DFT results

With r2SCAN, we obtain for Sn2AuCu2Ag in No. 107 (+1.8% shear strain between [110] and [001]) (remark: doubtful: two programs disagree under PBEsol) a largest Ag–ligand distance in the first coordination shell of 3.309 angstrom.